DFT results

the gas-phase dissociative ionization e⁻ + FeOF2 → FeF2⁺ + O + 2 e⁻ / r2SCAN-D4//ωB97X-D3(BJ) (remark: not checked against measurements; the double hybrid and the other functionals disagree) / thermochemical threshold at 0 K: 13.59 eV
pseudomorphic Ru overlayer on clean MgO(100) / DFT (PBEsol) (remark: the same calculation in r2SCAN+rVV10 missed its lab check on wetting; a layer relaxed to another structure in this method) / film growth energy per atom for ML 1 with unstrained bulk metal as the reference (negative sign = wetting): 3.49 eV / incremental formation energy per atom of layer 2 vs. unstrained bulk metal: -0.64 eV / excess surface energy of the monolayer-covered substrate over the bare substrate, bulk-metal reference: 6.36 J m-2 / energy released per atom on forming the first monolayer from free gas-phase atoms (positive if exothermic): 4.28 eV
gaseous MnI3⁻, anion of: manganese triiodide / ωB97M-V//ωB97X-D3(BJ) / lowest-energy spin multiplicity: 6
gas-phase reaction Al(Me-amd)(CH3)2 → Al(CH3NC(CH3)NCH2)(CH3)2 + H, Me-amd: N,N'-dimethylacetamidinate / a collision-limit estimate on ωB97M-V//PBE0-D3(BJ) with Lindemann falloff (remark: not checked against measurements) / log10 of the upper limit to the rate constant in s⁻¹ at 300 °C in 100 Pa of N₂: -16.7
dried amorphous SiO₂ surface with strained, exposed Si and a free OH density of 1.4 nm⁻², C atom (bonded to 3 H and C; one of 3 alike) of intact adsorbed NEt3, adsorbed at an areal density of 0.69/nm² / r2SCAN on r2SCAN+rVV10 geometries (remark: one small patch, and a learned potential made the glass; the surface is metastable, as it has a lower form) / Bader effective charge of carbon in the ground state: 0.00 e / QTAIM charge of C in the presence of the core hole, including the hole's charge: -1.14 e / core-hole-induced increase in the adsorbate's Bader electron count (overestimates CT): 0.07 / spread of initial-state C 1s binding-energy shifts over like sites (maximum minus minimum): 0.36 eV
bare Cu(111), Br atom (in Br2Ge; bonded to Ge, and to 3 Cu of the surface; one of 2 alike) of reacted GeBr4 (split into Br2Ge (on Cu) and 2 × Br (on Cu)), coverage 1.14 per nm² / r2SCAN ΔSCF on r2SCAN+rVV10 geometries (remark: not checked against measurements; other products may be lower) / Br 3d5/2 binding energy shift relative to Br bonded to Ge in gas-phase GeBr₄ (work function of the adsorbate-free surface added): -2.65 eV / Br 3d5/2 initial-state shift vs. Ge-bound Br in GeBr₄(g), adsorbate-free surface work function added: 0.20 eV / screening term in ΔEB(Br 3d5/2) relative to Ge-bound Br in GeBr₄(g), with the adsorbate-free work function φ added to the Fermi-referenced EB: -2.85 eV
gas-phase dissociative ionization e⁻ + TaCl3(OMe) → TaCl3 + OCH3⁺ (rearranged) + 2 e⁻ / ωB97M-V//ωB97X-D3(BJ) (remark: not checked against measurements; a ground state's spin is unsure; spin-contaminated) / thermochemical threshold at 0 K: 11.57 eV
cyclopentadiene on the Ir(211) surface / RPBE//rev-vdW-DF2 (remark: the same calculation in rev-vdW-DF2 missed its lab check) / adsorption energy E_ads (negative = bound): -2.10 eV / ΔE_form (ref. CH₄(g) and H₂(g)): 4.40 eV
α-alumina, lanthanum at the aluminum position (La_Al), charge +1, spin 1/2, about C1 symmetry, nucleus: O with 3 Al at 1.86 to 1.95 Å, 1 O at 2.08 Å and 1 La at 2.22 Å, 2.08 Å from the atom with the most spin / hybrid DFT (HSE06) / smallest-magnitude principal value of the ¹⁷O hyperfine tensor: -10.1 MHz / ¹⁷O principal hyperfine coupling constant (middle by magnitude): -10.7 MHz / principal component of A(¹⁷O) with the largest absolute value: -206 MHz / core-polarization contribution to the ¹⁷O isotropic hyperfine coupling constant: 54.7 MHz
reaction BCl₂(OSiH₃)⁺(g) → BCl(OSiH₃)(g) + Cl⁺(g) / ωB97M-V//ωB97X-D3(BJ) (remark: not checked against measurements) / energy of dissociation at 0 K: 7.52 eV
a-In–Ga–Zn–O with cation ratio In:Ga:Zn = 4:1:1, O atom (bonded to 3 In; 3.61 Å from the defect) at an O vacancy holding one H (charge +1; as H on metal; the missing O was bonded to 4 In; nearest metals In at 2.0 Å, In at 2.1 Å, In at 2.2 Å, In at 2.8 Å and In at 3.7 Å) / DFT (r2SCAN) (remark: such values missed their lab check; a learned potential made the glass) / ¹⁷O quadrupole coupling constant (C_Q): 4.86 MHz / quadrupolar asymmetry: 0.43
hexagonal pentatitanium trisilicide, (0001) surface orientation, [112̄0] transport direction, no grain boundaries, purely diffuse surface scattering / r2SCAN + a Boltzmann size-effect model (remark: not checked against measurements; its bulk resistivity comes from a calculation that missed its lab check) / ρ_film (5 nm, 295 K): 86.0 uOhm cm / ρ_film (10 nm, 295 K): 72.9 uOhm cm / ρ_film (20 nm, 295 K): 66.4 uOhm cm
gaseous GaH2(NEtMe), name: (ethylmethylamido)dihydridogallium / r2SCAN-D4//ωB97X-D3(BJ) (remark: not checked against measurements) / adiabatic ionization energy (AIE): 7.59 eV
gaseous Ru(MeCp), name: (methylcyclopentadienyl)ruthenium / B2GP-PLYP-D3(BJ)//ωB97X-D3(BJ) (remark: not checked against measurements; a ground state's spin is unsure) / electron affinity (adiabatic): 0.50 eV / vertical detachment energy of the anion: 0.48 eV
surface reaction RhCl(PF₃)(ads) → RhCl(ads) + PF₃(ads) on CN-covered Rh(111) (2.0 CN per nm²), periodic surface cell of 1.01 square nanometres / harmonic transition-state theory on RPBE//rev-vdW-DF2 (remark: the barrier may be too high, as the path starts above the reactants' lowest state) / log10 of the forward rate coefficient in s⁻¹ at 200 °C: -0.1 / log10 of the forward rate coefficient in s⁻¹ at 300 °C: 2.2 / log10 of the forward rate coefficient in s⁻¹ at 400 °C: 3.8 / log10 of the reverse rate constant in s⁻¹ at 300 °C, per site at unit coverages: -2.1
one Cr atom on free-standing monolayer 1T-PtS2 with one S vacancy in the upper face / r2SCAN+rVV10 (remark: this method missed its lab check; a lower state that displaces an atom of the sheet isn't counted) / adsorption energy at the most stable site, relative to the isolated atom (positive = bound): 3.33 eV / energy change on moving one Cr atom from the bulk to its most stable site: 0.42 eV / relative energy of the deepest site (zero: adatom on pristine sheet): -1.41 eV
gas-phase reaction Al(N(CH3)2)2(hfac) → AlH(N(CH3)2)(hfac) + CH3NCH2, hfac: hexafluoroacetylacetonate / optB88-vdW//PBE0-D3(BJ) (remark: not checked against measurements) / molar reaction enthalpy at 298 K: 155.5 kJ mol⁻¹
gaseous F2, name: fluorine / ωB97M-V//ωB97X-D3(BJ) (remark: not checked against measurements; spin-contaminated) / anion VDE (highly stretched anion): 4.68 eV
gaseous Ir(C2H4)⁺, triplet, cation of: (ethylene)iridium / r2SCAN-D4//ωB97X-D3(BJ) (remark: the singlet is spin-contaminated, so the true gap is probably about twice this) / singlet–triplet electronic energy gap (ES − ET): 0.25 eV
N(CH3)3 adsorbed on Al-terminated RuAl(100) / detailed balance with unit sticking on optB88-vdW//rev-vdW-DF2 (remark: the same calculation in rev-vdW-DF2 missed its lab check on binding energies) / log10 of the desorption rate constant in s⁻¹ at 200 °C: 6.6 / log10 of the desorption rate constant in s⁻¹ at 300 °C: 8.3 / log10 of the desorption rate constant in s⁻¹ at 400 °C: 9.5
rhombohedral (R3m) InGaZnO₄ in which 6.25% of the Zn is replaced by Lu ([Lu] = 7.7×10²⁰ cm⁻³), gallium and zinc occupying different crystal layers, neutral dopant superlattice, r2SCAN cell parameters of the undoped host, SOC excluded / TASK on r2SCAN geometries (remark: not checked against measurements) / Fermi level position above the CBM (pristine host, same electron density, compensating jellium): 0.925 eV
hydroxylated (1̄11) surface of monoclinic ZrO₂, bearing 4.5 bridging OH groups per square nanometre, reaction O-H* + Hf(NMe2)4 → O-Hf(NMe2)3* + HNMe2 (first ligand exchange), 1.33 nm² simulation cell / rev-vdW-DF2//r2SCAN+rVV10 (remark: not checked against measurements) / reactant adsorption energy (negative if bound): -2.35 eV / reaction energy with both reactants and products at infinite separation: -2.32 eV / reaction energy for the lowest-energy site found, between separated reactants and separated products: -2.72 eV / E_rxn with the gaseous product still adsorbed, relative to the separated reactants: -2.79 eV / desorption energy of the gaseous product: 0.47 eV
Ti(NH₂)Br₃* → Ti(NH₂)Br₂* + Br* on N/Ti-terminated TiN(100) / harmonic transition-state theory on RPBE//rev-vdW-DF2 / log10 of the forward rate coefficient in s⁻¹ at 200 °C: 4.4 / log10 of the forward rate coefficient in s⁻¹ at 300 °C: 6.0 / log10 of the forward rate coefficient in s⁻¹ at 400 °C: 7.0 / log10 of the reverse rate constant in s⁻¹ at 300 °C, per site at unit coverages: 10.0
InGaZnO4 (P2/m), Hf on In's site next to a vacancy of Ga, with its cations ordered, in its lowest form at each charge / hybrid DFT (HSE06) (remark: the supercell may bias an open shell's anisotropy; not checked against measurements) / hydrostatic strain-induced shift in formation energy for charge state q = -1 at ΔV/V = -1.5%, with EF at the valence band maximum: 34 meV / hydrostatic strain-induced shift in formation energy for charge state q = -1 at ΔV/V = +1.5%, with EF at the valence band maximum: -67 meV / change in defect formation energy at -2% biaxial strain in the (001) plane for charge state -1, with the Fermi level at the VBM: 203 meV / change in defect formation energy at +2% biaxial strain in the (001) plane for charge state -1, with the Fermi level at the VBM: -303 meV / change in defect formation energy at -1% strain under uniaxial stress along [100], charge state -1, Fermi level at the VBM: 13 meV / change in defect formation energy at +1% strain under uniaxial stress along [100], charge state -1, Fermi level at the VBM: -18 meV
the gas-phase dissociation SrS → Sr + S / ωB97M-V//ωB97X-D3(BJ) (remark: not checked against measurements) / bond strength (BDE, 0 K): 3.37 eV
Si (Fd-3m) with In on 1.85% of the Si sites (9.2×10²⁰ cm⁻³), periodic array of neutral dopants, at the undoped r2SCAN lattice, no spin-orbit coupling / TASK on r2SCAN geometries (remark: the same calculation in HSE06 missed its lab check) / calculated doping-induced band gap change between the host-like band edges: -0.254 eV
amorphous In-Ga-Zn oxide (In:Ga:Zn = 10:1:1), In atom (bonded to 5 O at 2.08 to 2.16 Å), defect-free, quenched sample 3 / DFT (r2SCAN) (remark: such values missed their lab check, which had only other elements; a learned potential made the glass) / quadrupole coupling constant C_Q of ¹¹⁵In: 189 MHz / quadrupolar asymmetry: 0.48
Al vacancy at the C15-Al₂Ca(100) surface with Ca termination, most stable bulk-truncated termination / r2SCAN + transition-state theory with r2SCAN vibrations (remark: this method missed its lab check on pure metals' adatoms; its lowest form is Ca vacancy plus Ca on Al's site; uses lower magnetic states in which it wasn't relaxed; this ideal face wouldn't be stable in equilibrium) / log10 of the single-defect diffusivity D in cm²/s at T = 300 °C along the slower of two orthogonal in-plane directions: -16.8 / base-10 logarithm of the surface mass diffusivity δD in cm³/s for the stoichiometric crystal at 100 °C, along the slower of two orthogonal in-plane directions: -37.2 / base-10 logarithm of the surface mass diffusivity δD in cm³/s for the stoichiometric crystal at 300 °C, along the slower of two orthogonal in-plane directions: -27.5 / base-10 logarithm of the surface mass diffusivity δD in cm³/s for the stoichiometric crystal at 400 °C, along the slower of two orthogonal in-plane directions: -24.8
Au (Fm-3m), free-standing 3.1 nm thick (100) film, 15 atomic layers / RPBE on rescaled r2SCAN geometries (remark: this method missed its lab check on elements' work functions) / work function Φ: 4.89 eV
Ni vacancy in amorphous Zr₆₁Ni₃₉, sample mean, one value per site / DFT (r2SCAN) (remark: not checked against measurements; a learned potential made the glass; only 2 sites gave a value; sites were chosen for an easy hop of the host's atom) / defect formation energy with the Ni chemical potential taken from bulk Ni: 1.47 eV
monoclinic (P21/c) Hf0.5Zr0.5O2 with Y on 6.25% of the cation sites and compensating vacancies on 1.56% of the O sites, clamped to the polar phase's (001) plane at 0% biaxial strain, in its own lowest orientation, one quasi-random Hf15Zr15Y2O63 cell / DFT (PBEsol) (remark: not checked against measurements) / tr(ε^S)/3 (static, relative): 19.0 / zero-frequency out-of-plane permittivity, strain-clamped, with the long axis along the film normal and an in-plane twofold axis: 16.2 / tr(ε∞)/3: 5.05 / smallest eigenvalue of the static εr tensor at zero strain change: 16.0 / ε2^S (static, ε1^S ≤ ε2^S ≤ ε3^S, principal values): 20.1 / largest principal static dielectric constant at fixed strain: 20.8
HCOOH* dissociation into HCO* and OH* on Ru(0001) / harmonic transition-state theory on optB88-vdW//rev-vdW-DF2 (remark: the same calculation in rev-vdW-DF2 missed its lab check on barriers) / log10 of the forward rate coefficient in s⁻¹ at 200 °C: 9.8 / log10 of the forward rate coefficient in s⁻¹ at 300 °C: 10.2 / log10 of the forward rate coefficient in s⁻¹ at 400 °C: 10.5 / log10 of the reverse rate constant in s⁻¹ at 300 °C, per site at unit coverages: 6.1 / log10 of the reactive sticking coefficient at 300 °C: 0.0